Formula  Space group  Case  Theory  Remark  Result
MgP2O6  C2/c  Li_{Mg}, Wyckoff position 4c at (0.25, 0.25, 0)  DD-RSH-CAM  further charges may be stable  (0/−) acceptor level above the valence band 3.15 eV; (0/−) acceptor level below the conduction band 7.54 eV
ordered In0.875Al0.125P  F-43m  Mg_{In}, 24g site at (0.0, 0.25, 0.25), under growth conditions most favorable to the defect  r2SCAN+rVV10 with HSE06 band edges  -  formation energy E_f of the defect with charge +1 for a Fermi level at the top of the valence band 1.97 eV; formation energy E_f of the defect with charge 0 for a Fermi level at the top of the valence band 1.22 eV; formation energy E_f of the defect with charge -1 for a Fermi level at the top of the valence band 1.28 eV
cerussite (PbCO3)  Pnma  F on O's site, site 8d at 0.09 0.04 0.82, in the growth that favours it most  r2SCAN with HSE06 band edges  -  defect formation enthalpy with the Fermi energy at midgap 1.12 eV
Cu2HgSiTe3S  Cm  (11-1) surface, ending in half a plane of Hg over S, from the bulk band edges  r2SCAN+rVV10  -  electron affinity (EA) 4.46 eV